GeSSe (P3m1) by PBE+D3(BJ) -> elastic modulus C33 32.93 GPa
RuWO5 (I4mm), 3 GPa by DFT (PBEsol) -> total magnetic moment per atom 0.10 μ_B/atom
lonsdaleite silicon, (0001)-plane biaxial strain: +2.4% by SevenNet-0 (machine-learned potential) -> total energy per atom referenced to zero strain 12.77 meV/atom, mean in-plane stress σ_∥ (positive = tensile) 3.978 GPa
WMoS4, ultrathin sheet, under an in-plane biaxial strain of +1% by hybrid DFT (HSE06) -> calculated electronic band gap 2.25 eV
TaNb2W4Al (P4/mmm), +3.6% biaxial strain in the (110) plane by PBE+SOC -> DOS near E_F (about ±0.2 eV) 0.833 states/eV per atom
HfZrCl8 (P2), (001)-plane biaxial strain: +1.5% by optB88-vdW -> atomic volume 27.2 A^3/atom
CuMnAsO4 (Pnma) by DFT (r2SCAN) -> total magnetic moment per atom 0.00 μ_B/atom
Pb2GeS3 (P-3m1), +2.4% biaxial strain in the (0001) plane, other dimensions held by DFT-LDA (remark: doubtful: the gap is so narrow that the bands may be crossed or inverted) -> calculated E_g (direct) 0.152 eV
titanium orthosilicate (TiSiO4) (Cmmm), +4.5% strain applied along the [001] axis by SevenNet-l3i5 (machine-learned potential) -> total energy per atom referenced to zero strain 20.38 meV/atom, uniaxial stress (tension positive) 15.22 GPa
H2CoO2 (C2/m) by rVV10 -> atomic volume 8.2 A^3/atom
GeSi3O8 (C2/m), (100)-plane biaxial strain: -3% by PET-MAD-S 1.6 (machine-learned potential) -> atomic volume 7.9 A^3/atom
GeHfO3 (Pm-3m) by hybrid DFT (HSE06) -> calculated E_g (direct) 2.901 eV